| formula | space group | theory | electron effective mass [mₑ] |
|---|---|---|---|
| Mg2Pb4I11Br | Pm | rVV10 | 0.27 |
| SrAuSeF | P4/nmm | HSE06 | 0.27 |